DFT results

[DFT (r2SCAN)] VCoAs (P-62m): quadrupole coupling size (Co) = 25.6 MHz, highest NQR line (Co) = 5.45 MHz
[r2SCAN+rVV10] La2ScTe2S2 (I4/mmm): quadrupole coupling size (S) = 8.73 MHz, highest NQR line (S) = 4.38 MHz
[DFT (r2SCAN)] Zr2TiSe4 (C2/m): quadrupole coupling size (Ti) = 29.5 MHz, highest NQR line (Ti) = 5.86 MHz
[r2SCAN+rVV10] C26H22N2O10S2 (P-1): quadrupole coupling size (S) = 1.89 MHz, highest NQR line (S) = 1.06 MHz